Simulation summary

We ran DFT-r2SCAN on vacancy-compensated Y-doped Pca2₁ ZrO$_{2}$, Y on 6.25% of cation sites and vacancies on 1.56% of O sites (zero external stress, single Zr$_{30}$Y$_{2}$O$_{63}$ SQS cell, concerted ferroelectric switching by O migration across the cation layers via Pbcm) (remark: not checked against measurements) and found that its activation barrier for ferroelectric switching is 144.4 meV per formula unit, its energy of the polarization-reversed state with respect to the starting state, for a fixed dopant arrangement is 2.6 meV per formula unit and its ½ΔP on switching, c-axis component is 67.9 μC/cm².

When the gas-phase reaction GeF4(NMe3) → GeF4 + NMe3 is calculated with a collision-limit estimate on r2SCAN-D4//PBE0-D3(BJ) (remark: not checked against measurements), the upper bound on log10(k∞/s⁻¹) at 200 °C is 8.0, the upper bound on log10(k∞/s⁻¹) at 300 °C is 9.8 and the upper bound on log10(k∞/s⁻¹) at 400 °C is 11.1.

When acetylacetone (enol) adsorbed on bare (111) face of copper (0.88 nm² surface unit cell) is calculated with r2SCAN+rVV10, the change in the cell's dipole moment on adsorption (positive if its positive end points outward) is 0.58 e Å, the work function change ΔΦ on adsorption is -1.18 eV, the zero-point correction to the adsorption energy, ΔE$_{ZPE}$ is -0.01 eV and the ΔS$_{ads}$ (harmonic, 250 °C, 1 bar) is -159 J/(mol K).

When cleavage of hydrogen from surface-bound SiH$_{2}$N(CH$_{3}$)$_{2}$, with SiHN(CH$_{3}$)$_{2}$ and H both staying adsorbed, on Mo$_{3}$Si(110) terminated by silicon is calculated with RPBE//rev-vdW-DF2 (remark: the top lies below the separated reactants or products), the activation energy from the adsorbed reactant is 0.29 eV.

When the surface reaction RuHCl3* + H* ⟶ RuCl3* + H2* on the Ru(0001) slab is calculated with RPBE//rev-vdW-DF2 (remark: this method puts whole depositions too far uphill), the reaction energy relative to isolated adsorbed species, without coadsorbate interactions is 0.82 eV.

We ran HSE06 on r2SCAN geometries on an O atom (bonded to 1 Ga and 2 Zn; 3.08 Å from the defect) at an O vacancy holding two H (charge 0; as two H on metals; the missing O was bonded to 1 In, 1 Ga and 1 Zn; nearest metals Zn at 2.6 Å, In at 2.6 Å, Ga at 2.7 Å, Zn at 2.9 Å and Zn at 3.2 Å) in InGaZnO$_{4}$ (amorphous, low density, 5.53 g/cm³) (remark: such values missed their lab check; a learned potential made the glass) and found that its ¹⁷O quadrupole coupling C_Q (eQV_zz/h) is 4.58 MHz.

When gaseous NiCl2(OH2) (name: aquadichloronickel) is calculated with ωB97M-V//ωB97X-D3(BJ), the spin multiplicity of the ground state is 3.

We ran DFT-HSE06 on the complex formed by Si on the Hf site and an interstitial Cu atom in monoclinic HfO$_{2}$ (ground-state configuration in each charge state) (remark: not checked against measurements) and found that its P$_{min}$ (q = +3, E$_{F}$ at VBM), lowest principal value of the elastic dipole tensor P$_{ij}$ (P > 0 for expansion) is -9.2 eV, its intermediate principal component of the defect elastic dipole in charge state +3, Fermi energy at the valence-band maximum, positive for a defect that expands the host is 6.6 eV and its largest elastic dipole eigenvalue at charge +3, Fermi energy at the valence-band maximum (positive if the lattice expands) is 14.2 eV.

We ran transition-state theory on ωB97M-V//r2SCAN+rVV10 on the reaction O-H* + HfCpCl3 → O-Hf(C5H5)Cl2* + HCl (HfCpCl3 = trichloro(cyclopentadienyl)hafnium) at a full inhibitor layer of acetic acid (bound by AcOH + OH* → C2H3O2* + H2O; 3.4 per nm²) on amorphous SiO$_{2}$ with 4.1 OH per 100 Å² of surface (surface cell area 1.45 nm², p = 10 Pa) (remark: not checked against measurements; an unconfirmed saddle; one patch of a glass that a learned potential made; the slab has a lower form; with estimated vibrations) and found that its log10 of the first-order rate constant for reaction of the adsorbed species, in s⁻¹, at 250 °C is -0.5.

We ran HSE06 on r2SCAN geometries on a Ga atom (bonded to 5 O; 3.33 Å from the defect) at an O vacancy holding two H (charge +2; as one H on metal and a hydroxyl; the missing O was bonded to 3 Ga; nearest metals Ga at 1.8 Å, Ga at 1.8 Å, Ga at 2.6 Å, Ga at 3.1 Å and Ga at 3.5 Å) in amorphous form of Ga$_{2}$O$_{3}$ (remark: such values missed their lab check; a learned potential made the glass) and found that its gallium-71 quadrupolar coupling C_Q is -20.9 MHz.

When the complex formed by substitutional Sn and an interstitial F atom in diamond cubic Si (charge 0, spin 1/2, about Cs symmetry, nucleus: Si with 4 Si at 2.33 to 2.36 Å, 5.42 Å from the atom with the most spin, mean of 2 alike) is calculated with DFT-HSE06 (remark: this charge is never the stable one; probably depends on the cell's size), the spin density integrated over the atom's Voronoi cell is 0.019 electrons, the net s-electron spin within the atom's projector augmented-wave sphere is 0.004 electrons and the N$_{p}$↑ − N$_{p}$↓ in the atom's PAW sphere is 0.006 electrons.

We ran DFT (LDA) on Ti-doped polar orthorhombic ZrO$_{2}$ (Pca2₁) with Ti on 18.8% of cation sites (no applied stress, random alloy modelled by one Zr$_{26}$Ti$_{6}$O$_{64}$ SQS, single-domain, axis convention: 1 the longest axis, 3 parallel to P on the fluorite-referenced branch) (remark: not checked against measurements; functionals disagree widely) and found that its clamped-film piezoelectric coefficient d33,f along c is -6.34 pm/V.

We ran transition-state theory on rev-vdW-DF2//r2SCAN+rVV10 on the reaction MoCl5 → MoCl4* + Cl* at a full inhibitor layer of 1,3-diisopropylimidazol-2-ylidene (bound by IiPr → IiPr*; 0.9 per nm²) on amorphous Al$_{2}$O$_{3}$ with 7.2 OH per 100 Å² of surface (surface cell area 1.11 nm², p = 10 Pa) (remark: not checked against measurements; from a constrained structure, not a true saddle; one patch of a glass that a learned potential made; the slab has a lower form; with estimated vibrations) and found that its log10 of the first-order rate constant for reaction of the adsorbed species, in s⁻¹, at 400 °C is 4.8.

When C$_{2}$H$_{5}$ adsorbed on the N termination of epsilon-TaN(10$\bar{1}$1) is calculated with rev-vdW-DF2, the net QTAIM charge on the adsorbate is -0.46 e, the Δφ on adsorption at 1.12 nm² per adsorbate is -0.47 eV and the highest-frequency harmonic mode of the adsorbate is 3033 cm⁻¹.

We ran scalar-relativistic MP2 on a pair of neutral V and Tl atoms in vacuum (lowest-energy state found, separate α and β spatial orbitals) (remark: unlike r2SCAN's) and found that its net number of unpaired electrons at 1.1 Å is 2, its net number of unpaired electrons at 1.4 Å is 6, its net number of unpaired electrons at 1.5 Å is 6, its net number of unpaired electrons at 1.6 Å is 6, its net number of unpaired electrons at 2.2 Å is 4 and its net number of unpaired electrons at 2.4 Å is 4.

We ran optB88-vdW//rev-vdW-DF2 on W((CH3)3CN)2(CH3NCH2)(N(CH3)2) adsorbed on Si-terminated tetragonal WSi2(112) (remark: the same calculation in rev-vdW-DF2 missed its lab check) and found that its formation energy relative to W(s), CH$_{4}$(g), NH$_{3}$(g) and H$_{2}$(g) is 6.98 eV.